Simulation summary

Q: What does r2SCAN+rVV10 give for Hf incorporated on the As sublattice in monoclinic As2Te3 (on the 4i site with 6 Te neighbours at a mean 2.87 Å)?
A: The Hf–Te nearest-neighbour bond length for charge +1 is 2.85 Å and the Hf displacement from the ideal lattice site, charge state +1 is 0.16 Å.